Calculated properties

H2O adspecies on the Si termination of TaSi2(10-12) | detailed balance with unit sticking on rev-vdW-DF2 (remark: this method missed its lab check on binding energies) | desorption rate constant at 200 °C, log10(k/s⁻¹): 11.2 | desorption rate constant at 300 °C, log10(k/s⁻¹): 11.8 | desorption rate constant at 400 °C, log10(k/s⁻¹): 12.2
gaseous Se(OH)2, name: dihydroxoselenium | ωB97M-V//ωB97X-D3(BJ) | E(cation, optimized) − E(cation, neutral geometry): -0.38 eV
Si(CH3)3(OC(CH3)(CHC(CH3)(O))) adsorbed on Cu(111) | optB88-vdW//rev-vdW-DF2 (remark: the same calculation in rev-vdW-DF2 missed its lab check on binding energies) | harmonic ΔG_ads at 200 °C, 10 Pa: 0.22 eV | harmonic ΔG_ads at 300 °C, 10 Pa: 0.51 eV | harmonic ΔG_ads at 400 °C, 10 Pa: 0.81 eV
gaseous Zn(OAc)2, name: bis(acetato)zinc | ωB97M-V without VV10//ωB97X-D3(BJ) | dipole moment: 0.12 D
the aqueous half-reaction [MoO(OH)(H2O)4]²⁺ + e⁻ ⇌ [Mo(OH)3(H2O)3]⁺ | PBE0-D3(BJ)/SMD//B3LYP-D4 with no outer waters and a literature proton hydration energy (remark: the same calculation in ωB97M-V/SMD missed its lab check; the method's mean absolute error on like measurements is 0.38 V) | standard reduction potential vs. SHE: 0.22 V
amorphous In-Ga-Zn oxide (In:Ga:Zn = 3:2:1), Ga atom (neighbours O at 1.82, 1.85, 1.87 and 1.88 Å; nearest metal In at 3.04 Å), defect-free, quenched sample 1 | LAK ΔSCF on r2SCAN geometries (remark: not checked against measurements; a learned potential made the glass) | Ga 2p XPS binding energy shift vs. the mean over Ga atoms in the defect-free film: -0.03 eV
TiN(001)/a-Al2O3/TiN(001) stack with 5.2 extra O atoms per nm², Al atom (bonded to 1 H at 1.68 Å and 3 O at 1.74 to 1.80 Å; bonded to the added H; 2.8 Å into the amorphous Al2O3 from the electrode's outer plane) at H on O's site (1.8 Å into the amorphous Al2O3 from the electrode's outer plane) in a stack | r2SCAN ΔSCF (remark: atoms' shifts narrowly missed their lab check; one small model of the interface; the stack has a lower, rebuilt form; the oxide's binding energies are probably too high) | binding energy of the aluminum 2p core level from the Fermi energy, calibrated using one experimental line: 74.31 eV
bare (-111) surface of monoclinic HfO2, F atom (bonded to 2 Hf of the surface) of reacted XeF2 (split into Xe (on Hf) and 2 × F (on Hf)), adsorption density 0.76 nm⁻² | HSE06 ΔSCF on r2SCAN+rVV10 geometries (remark: its lab check passed, but had no case like this; other products may be lower) | binding energy E_b of the fluorine 1s level with respect to the vacuum level of the surface without adsorbates (calibrated to one measured line): 690.18 eV
aqueous conversion of [Ni(C2H2O2S)(H2O)4] (octahedral, triplet, ligand bound by 1 carboxyl O and 1 thiol S) to [Ni(C2H2O2S)(H2O)3] (trigonal bipyramidal, triplet, ligand bound by 1 carboxyl O and 1 thiol S), balanced by liquid water; ligand, in any protonation state: thioglycolate | LC-ωPBE-D3(BJ)/SMD//B3LYP-D4 with no outer waters (remark: not checked against measurements) | standard free energy change ΔG° at 25 °C: 0.9 kJ/mol
hydroxylated monoclinic ZrO2(-111), with 4.5 bridging OH per nm², reaction O-H* + Hf(NMe2)4 → O-Hf(NMe2)3* + HNMe2 (Hf(NMe2)4 = tetrakis(dimethylamido)hafnium), 1.33 nm² cell, gas at 10 Pa | transition-state theory on r2SCAN+rVV10 (remark: this method missed its lab check on sticking probabilities; includes a rearrangement of the surface) | Arrhenius activation energy of the reaction from the adsorbed state at 250 °C: 0.45 eV | log₁₀ of the Arrhenius prefactor for the surface reaction starting from the adsorbed state, in s⁻¹, at 250 °C: 13.2 | base-10 logarithm of the unimolecular rate constant from the adsorbed state in s⁻¹ at 250 °C: 8.9
HfO2 in the polar orthorhombic Pca2_1 structure with La replacing 6.25% and Ce replacing 3.12% of the cations, charge-balanced by vacancies on 1.56% of the O sites, cell relaxed to zero stress, single Hf29La2CeO63 SQS, lowest-energy polarization inversion path found with no imposed uniformity, 32 f.u. | r2SCAN+rVV10 (remark: not checked against measurements; the saddle is unconfirmed) | energy barrier for polarization reversal: 37.7 meV per formula unit
In-Ga-Zn oxide (amorphous, 1:3:2 metal atomic ratio), O atom (bonded to 1 In, 1 Ga and 1 Zn; 3.19 Å from the defect) at an O vacancy (charge 0; the missing O was bonded to 1 In and 2 Ga; nearest metals Ga at 1.5 Å, Ga at 1.6 Å, In at 2.7 Å, Zn at 3.3 Å and In at 3.5 Å) | HSE06 on r2SCAN geometries (remark: such values missed their lab check; a learned potential made the glass) | electric quadrupole coupling constant C_Q of the O-17 nucleus: 5.64 MHz